First-principles data

With PBE0-D3(BJ)//ωB97X-D3(BJ), we obtain for the gas-phase dissociative ionization e⁻ + SiMe3(OAc) → SiMe3⁺ + OAc + 2 e⁻ (remark: not checked against measurements) a thermochemical threshold at 0 K of 11.20 eV.

Calculations on the gas-phase dissociative electron attachment e⁻ + Si(CH2Ph)F3 → Si(CH2Ph)F2⁻ + F with B2GP-PLYP-D3(BJ)//ωB97X-D3(BJ) (remark: not checked against measurements) yield a thermochemical threshold at 0 K of 5.09 eV.

With ωB97M-V//ωB97X-D3(BJ), we obtain for the loss of Br⁻ from CrOBr2 on gas-phase electron attachment to leave neutral CrOBr (remark: not checked against measurements) a thermochemical threshold at 0 K of -0.39 eV.

With ωB97M-V//ωB97X-D3(BJ), we obtain for the neutral Cl loss channel in DEA to gaseous BCl2(OH) leaving BCl(OH)⁻ as a loosely bound complex (remark: not checked against measurements) a thermochemical threshold at 0 K of 3.14 eV.

With B2GP-PLYP-D3(BJ)//ωB97X-D3(BJ), we obtain for the gas-phase dissociative ionization e⁻ + NMe2Pr → CH3NCH2CH2CH3 + CH3⁺ + 2 e⁻ (parent molecule: N,N-dimethylpropylamine) (remark: this method's mean absolute error is over its lab check's limit) a thermochemical threshold at 0 K of 12.94 eV.

With ωB97M-V//ωB97X-D3(BJ), we obtain for the gas-phase dissociative ionization e⁻ + MoCpH(CO)3 → MoCp(CO)3 + H⁺ + 2 e⁻ (remark: not checked against measurements) a thermochemical threshold at 0 K of 16.30 eV.

With PBE0-D3(BJ)//ωB97X-D3(BJ), we obtain for the loss of I⁻ from SiF2ClI on gas-phase electron attachment to leave neutral SiF2Cl (remark: not checked against measurements) a thermochemical threshold at 0 K of 0.28 eV.

With PBE0-D3(BJ)//ωB97X-D3(BJ), we obtain for the gas-phase electron-impact dissociative ionization e + Ir(PF3)2 → Ir(PF3)⁺ + PF3 + 2e (remark: not checked against measurements; includes a large, rough spin-orbit shift) a thermochemical threshold at 0 K of 9.87 eV.

Calculations on the formation of the SiFBr2⁺/Br⁻ ion pair in electron collisions with free SiFBr3 molecules with r2SCAN-D4//ωB97X-D3(BJ) (remark: not checked against measurements) yield a thermochemical threshold at 0 K of 8.54 eV.

Calculations on the gas-phase dissociative electron attachment e⁻ + H2NO → HNO⁻ + H with r2SCAN-D4//ωB97X-D3(BJ) (remark: not checked against measurements) yield a thermochemical threshold at 0 K of 2.37 eV.

Calculations on the gas-phase ion-pair formation e⁻ + InH2(NEt2) → InH2⁻ + NEt2⁺ (rearranged) + e⁻ with ωB97M-V//ωB97X-D3(BJ) (remark: not checked against measurements) yield a thermochemical threshold at 0 K of 6.39 eV.

Calculations on the gas-phase dissociative ionization e⁻ + Zr(OtBu)2 → Zr(OtBu) + OtBu⁺ (rearranged) + 2 e⁻ with ωB97M-V//ωB97X-D3(BJ) (remark: not checked against measurements; spin-contaminated) yield a thermochemical threshold at 0 K of 10.83 eV.